Ta3NbO10 [P1], -1.5% uniaxial strain along [100]; evGW0@r²SCAN; computed band gap: 4.6 eV
Sc2S2Se [R-3m, no. 166]; rev-vdW-DF2; computed band gap: 1.7 eV
C4H4N8O2 [P21/c, no. 14], +1.2% uniaxial strain along [001]; HISS; computed band gap: 4.1 eV
ordered Ga0.2In0.8As0.4Sb0.6 [I-4m2, no. 119], +3% uniaxial strain along [100]; r2SCAN; computed band gap: 0.0 eV
Mn6GaGe [P4/mmm, no. 123], -2% biaxial strain in the (100) plane; HSE06; computed band gap: 0.0 eV
Mg4RuCu3 [P4/mmm, no. 123], on the lattice of Mg4RuAg3; LDA; computed band gap: 0.0 eV
Ag3AuIn8 [P422, no. 89]; HSE12; computed band gap: 0.0 eV
Ta8Ru3Zn [P4/mmm, no. 123]; HSE06; computed band gap: 0.0 eV
Ba2IrNiO6 [Fm-3m, no. 225]; LDA; computed band gap: 0.0 eV
Ta5Co4Mo [P4/mmm]; HISS; computed band gap: 0.0 eV
SnTe2 [P-6m2]; HSEsol; computed band gap: 0.0 eV
Cs3RbOI2 [Immm, no. 71]; PBEsol; computed band gap: 0.9 eV
NbW5Mo [Fmm2, no. 42], +2.25% biaxial strain in the (001) plane, other dimensions held; HSE03; computed band gap: 0.0 eV
K3TaSeTe3 [R3m, no. 160]; HSE06; computed band gap: 2.1 eV
bismuth sulfobromide (BiSBr) [P3m1, no. 156]; HSE06+D3(BJ); computed band gap: 2.3 eV [experimental value: BiSBr (Pnma): optical gap = 1.96 eV (optical absorption)]
ordered CdS0.25Se0.5Te0.25 [P-4m2, no. 115], +0.5% uniaxial strain along [001]; PBE0-1/3; computed band gap: 2.6 eV
VW3 [Immm, no. 71], -2.4% biaxial strain in the (010) plane; AM05; computed band gap: 0.0 eV
ordered AlP0.25As0.25Sb0.5 [Amm2, no. 38], at 1 GPa; HSE06; computed band gap: 1.3 eV
rocksalt gallium telluride [Fm-3m, no. 225]; optB88-vdW; computed band gap: 0.0 eV [experimental value: GaTe (layered, C2/m): band gap = 1.8 eV (0 K)]
Ga2SSe2 [P-3m1, no. 164], on the lattice of Sb2SSe2; LDA; computed band gap: 0.0 eV
BeZn3Se4 [P-43m, no. 215], +1.5% uniaxial strain along [001]; PBEsol; computed band gap: 1.8 eV
La4N2O3 [C2/m, no. 12], +2.4% biaxial strain in the (001) plane, other dimensions held; HSE06; computed band gap: 2.8 eV
ordered Cd0.75Hg0.25Te [Pc, no. 7]; PBE0-1/3; computed band gap: 2.2 eV [experimental value: Cd0.75Hg0.25Te (alloy, F-43m): optical gap = 1.15 eV (film, electrodeposited as x = 0.72, annealed at 300 C with Hg loss, optical absorption)]
Cr3FeS4 [I-42m, no. 121]; r2SCAN (remark: doubtful: the cell isn't fully relaxed); computed band gap: 0.0 eV
La2Y4Li5Au [I4/mmm]; PBEsol; computed band gap: 0.0 eV
La4OsRhFe2Si8 [Cm, no. 8], +1.5% biaxial strain in the (001) plane; HSE06; computed band gap: 0.0 eV
IrRuZnGa [F-43m, no. 216], -1% biaxial strain in the (110) plane; r2SCAN; computed band gap: 0.0 eV
MoSn3Se8, isolated sheet; PBEsol (remark: not the ground state); computed band gap: 0.0 eV
aluminum monoxide (AlO) [Imm2, no. 44], -3% biaxial strain in the (010) plane; PBEsol; computed band gap: 2.0 eV
GaAlNBi [Pmn21, no. 31], +3.6% biaxial strain in the (010) plane; r²SCAN+D4; computed band gap: 0.0 eV
Ag2HfSO6 [Fm-3m, no. 225]; LDA; computed band gap: 1.8 eV
CsHBr2 [I4/mcm, no. 140], on the lattice of TlHBr2; PBEsol; computed band gap: 5.0 eV